compound & space group & case & method & remark & result \\
\hline
amorphous InGaZnO4 & - & In atom (with a share of the trapped electrons; neighbours O at 2.12, 2.18, 2.19 and 2.27 Å; nearest metal Ga at 2.69 Å; 5.23 Å from the defect) at interstitial H (charge -1; as a hydroxyl; nearest metals Ga at 2.4 Å, Zn at 2.7 Å, In at 2.7 Å, Ga at 2.9 Å and Ga at 3.0 Å) & LAK ΔSCF on r2SCAN geometries & not checked against measurements; a learned potential made the glass; metals trap two of the electrons, and in HSE06 such forms are almost never as stable as charge +1; includes a lasting rearrangement of the glass; without the cell's charged background, about 0.2 eV higher per unit of positive charge & In 3d XPS binding energy shift vs. the mean over In atoms in the defect-free film -0.51 eV \\
SiMe4 adsorbed on Ge(100)-(2×1), with one Cl on each dimer atom & - & coverage 0.78 per nm², intact & r2SCAN+rVV10 & not checked against measurements & ΔE_ads (negative means binding) -0.28 eV \\
MoF6 adsorbed on fluorinated wurtzite ZnO(10-10), with 11.9 F per nm² & - & coverage 0.75 per nm², intact & rev-vdW-DF2//r2SCAN+rVV10 & not checked against measurements; partly dissociated, with a bond stretched by over 18%; the surface is metastable, as it has a lower form; at best metastable, as a reacted form is lower in r2SCAN+rVV10; a bond of the surface opens & ΔE_ads (negative means binding) -0.31 eV \\
a free-standing (101) film of 8 cation layers cut from polar orthorhombic (Pca21) HfO2 & - & polar axis c, with 1 × (O²⁻ added on the positive face and O²⁻ taken off on the negative face) per 36 Å² cell & r2SCAN+rVV10 & not checked against measurements & eff. coordination no., cation layer 7 from the positive-polarization side 6.2; eff. coordination no., cation layer 8 from the positive-polarization side 4.6 \\
aluminum and germanium co-doped monoclinic ZrO₂ (P21/c) on 6.25% and 3.12% of cation sites respectively, with 1.56% of O sites vacant for charge compensation & - & stress-free, one quasi-random Zr29Al2GeO63 cell & LDA & not checked against measurements & average high-frequency dielectric constant ε_∞ 5.14 \\
ML SnS (SnS structure) & - & at -2% strain along the zigzag axis with the other axis held, in a form with no polar shift, on the polar form's lattice & LDA & not checked against measurements & ΔE vs. the polar structure 1.08 meV per 4-atom cell \\
Ru(0001)-(2×2) with 0.25 ML of O in hcp sites & - & Si atom (bonded to F and 3 C) of intact adsorbed SiMe3F, coverage 0.99 per nm² & RPBE ΔSCF on r2SCAN+rVV10 geometries & not checked against measurements; the hole is probably overscreened in this small cell & core-level Si 2p3/2 binding-energy shift (relative to Si bonded to F and 3 C in gaseous SiMe3F, after adding the adsorbate-free surface's work function) -0.32 eV \\
amorphous InGaZnO_x (In/Ga/Zn molar ratio 4/1/1) & - & In atom (with a share of the trapped electrons; neighbours O at 2.10, 2.22, 2.28 and 2.31 Å; nearest metal Ga at 2.90 Å; 1.8 Å from the defect) at an O vacancy (charge 0; the missing O was bonded to 3 In and 1 Ga; nearest metals Ga at 1.5 Å, In at 1.8 Å, In at 2.3 Å, In at 2.8 Å and In at 3.8 Å) & r2SCAN & such values missed their lab check, which had only other elements; a learned potential made the glass & ¹¹⁵In NMR quadrupolar coupling parameter C_Q -290 MHz; η_Q 0.59 \\
diamond cubic Si & No. 227 & divacancy (V2) (V(Si)–V(Si)), charge +1, spin 1/2, about C2h symmetry, nucleus: Si with 4 Si at 2.35 to 2.37 Å, 3.8 Å from the atom with the most spin, mean of 2 alike & DD-PBE0 on HSE06 geometries & the ground state is unsure; not the lowest state that a search found; the isotropic part lacks core polarization & ²⁹Si a_iso -18.3 MHz; anisotropic ²⁹Si hyperfine constant b (A∥ = a + 2b) -2.69 MHz \\
an isolated pair of neutral N and Nb atoms & - & lowest electronic state found, classical scattering by the repulsive part of the potential, by centre-of-mass energy & scalar-relativistic CCSD(T) & not checked against measurements; less sure, as one determinant describes the pair poorly & momentum-transport cross section for collisions at 100 eV 2.46 Å²; momentum-transport cross section for collisions at 300 eV 1.53 Å²; momentum-transport cross section for collisions at 1000 eV 0.737 Å² \\
CuAu-ordered AlGaAs₂ & No. 115 & selenium incorporated on the arsenic sublattice, an ordered alloy & DD-RSH-CAM & - & nearest-neighbour Se–Al distance, charge state -1 2.44 Å; selenium displacement from the lattice site in the -1 charge state 0.08 Å \\
O vacancy in the vicinity of the a-InGaZnO₄/a-Al₂O₃ interface & - & 6.6 Å into the amorphous InGaZnO4 from interface 2, at a site bonded to 2 Ga + 1 In + 1 Zn & HISS & one site in one model; includes a wider rearrangement of the stack; not converged with the cell's size; a lower structure may be missing; the same calculation in HSE06 missed its lab check & effective correlation energy U_eff at charge state +1 -0.34 eV \\
thermal ALD of Ir on Ir(111) from IrCp(CO)2, then N2H4 & - & doses: 10 Pa for 2 s then 100 Pa for 10 s, with 5 s purges & a mean-field microkinetic model on r2SCAN+rVV10//rev-vdW-DF2 (worse than guessing on published processes) & this model missed its lab check; the precursor already loosens a ligand as it lands; the model has no sink for the precursor's carbon, so any that stays limits growth & lower limit of the ALD temperature window (scanned from 50 to 400 °C) 400 °C \\
ferroelectric NbLiO₃ & No. 161 & chromium incorporated on the niobium sublattice & DD-RSH-CAM & less sure for a partly filled d or f shell; a charge may not be stable; this method missed its lab check & triple acceptor level (2−/3−) above E_v 5.71 eV; triple acceptor level (2−/3−) below E_c 0.58 eV \\
wurtzite CdS & - & magnesium interstitial & DD-RSH-CAM + a hydrogenic model with r2SCAN's band mass & a lower state may be missing; this method missed its lab check & double donor level (2+/+) above E_v 2.69 eV; double donor level (2+/+) below E_c 0.12 eV; donor level (+/0) above E_v 2.78 eV; donor level (+/0) below E_c 0.03 eV \\
GaSb & No. 216 & Cd substituting for Ga at the (110) antiphase boundary, charge -1 & r2SCAN (VASP) & not checked against measurements & segregation energy at the site closest to the fault plane (negative = bound) 0.266 eV; segregation energy at the lowest-energy site near the fault (negative = bound) -0.027 eV \\
AlMe2Cl adsorbed on Mo(110), with half a layer of O in threefold hollows (2×1) & - & coverage 0.89 per nm², intact & vdW-DF2 & not checked against measurements; counts from the monomer, though the vapour can be largely dimers; at best metastable, as a reacted form is lower in r2SCAN+rVV10 & ΔE_ads (negative means binding) -1.55 eV \\
clean TiN(100) & - & surface Ti atom (bonded to 5 N, and to Cl of the adsorbate; 0.1 Å below the adsorbate-free surface's top heavy atom; one of 3 alike) beside the adsorbed product of the step HfCl4 → HfCl3* + Cl*, coverage 0.86 per nm² & r2SCAN on r2SCAN+rVV10 geometries & the program warned about the relaxation's electronic state; the product may have lower forms & Bader effective charge of titanium in the ground state 1.78 e; Bader atomic charge q(Ti) in the core-hole final state, hole charge counted 1.41 e; CLS_max − CLS_min for Ti 2p3/2 over like atoms (initial state) 0.18 eV \\
clean W(110) & - & dichlorobis(cyclopentadienyl)hafnium adsorbed on a full inhibitor layer of butanethiol (bound by BuSH → C4H9* + S* + ½ H2; 2.7 per nm²), less one molecule per cell,, 1.48 nm² cell & r2SCAN+rVV10 & not checked against measurements; the inhibitors move aside, over an unknown barrier & E_ads of the molecule (negative = bound) -0.93 eV \\
C & Fd-3m & N on C's site next to a vacancy of C, charge -1, spin 1, about C3v symmetry, nucleus: C with 4 C at 1.50 to 1.56 Å, 1.5 Å from the atom with the most spin, mean of 6 alike & HSE06 & - & isotropic ¹³C hyperfine coupling constant -7.05 MHz; anisotropic ¹³C HFC A_aniso (A∥ = A_iso + 2A_aniso) 1.03 MHz; N↑ − N↓ in the atom's Voronoi cell 0.003 electrons; s-orbital spin population in the atom's PAW sphere -0.002 electrons; atomic p spin population ρ_p (PAW sphere) -0.008 electrons \\
reaction SOF(g) + e⁻ → SF⁻(g) + O(g) & - & - & r2SCAN-D4//ωB97X-D3(BJ) & not checked against measurements & thermodynamic threshold (T = 0 K) 3.48 eV \\
CH₃CH₂CH₂* dissociation to CH₃CH₂CH* + H* over Si-terminated TiSi(210) (lattice constants b < c < a) & - & - & harmonic transition-state theory on r2SCAN+rVV10//rev-vdW-DF2 & the same calculation in rev-vdW-DF2 missed its lab check on barriers; the barrier may be too low, as DFT didn't follow the whole path & log10 of the rate constant of the forward reaction in s⁻¹ at 200 °C 6.8; log10 of the rate constant of the forward reaction in s⁻¹ at 300 °C 7.9; log10 of the rate constant of the forward reaction in s⁻¹ at 400 °C 8.6; log10(k_rev/s⁻¹) at 300 °C, per site at unit coverages 4.9 \\
4H-SiC & No. 186 & rhodium incorporated on the silicon sublattice, on the 2b site with 4 C neighbours at a mean 1.89 Å & DD-RSH-CAM & - & nearest-neighbour Rh–C distance, charge state -2 2.07 Å; rhodium displacement from the lattice site in the -2 charge state 0.01 Å \\
gaseous FeCl & - & name: iron monochloride & binary-encounter-Bethe (BEB) theory on Hartree-Fock orbitals with an ωB97M-V threshold & not checked against measurements; Hartree-Fock's electronic state may differ from DFT's; a ground state's spin is unsure & maximum total ionisation cross section by electron impact 6.99 Å²; E(σ_max) for electron-impact ionization 64 eV \\